## orthorhombic BaSrZrTiO6 in No. 47
PBE results
heat of formation: -3.21 eV atom⁻¹

## orthorhombic GdWC4 in No. 55
PBE+U results
max. atomic spin moment m_s: 6.980 μB

## tetragonal KAgO in No. 139
PBE results
remark: doubtful
harmonic mean of the directional hole effective masses: 3.219 m_0

## cubic BaTiO3 in No. 221, lattice fixed to that of BaTaO3
PBEsol results
bulk modulus: 126 GPa
lab value: unstrained BaTiO3 (cubic perovskite, Pm-3m): bulk modulus 200 GPa